hexagonal Ca3TeSe2 in #194, (10-11) surface
functional: r2SCAN+rVV10
remark: may be polar
surface energy: 0.82 J/m²